- HfZr₆In in P6̄m2, neutral In self-interstitial (Inᵢ), periodic cell with 24 atoms: SOGGA near-Fermi-level density of states (DOS, window half-width ≈ 0.4 eV) 1.084 states/eV per atom
- Zr₁₀CrSb₄As in C2, neutral vacant Zr site (Va_Zr) (6-fold site), periodic cell with 32 atoms: HSE06 (remark: doubtful: the average over energy may be far from the value at the Fermi level itself, and can even change the other way) near-Fermi-level density of states (DOS, window half-width ≈ 0.4 eV) 0.558 states/eV per atom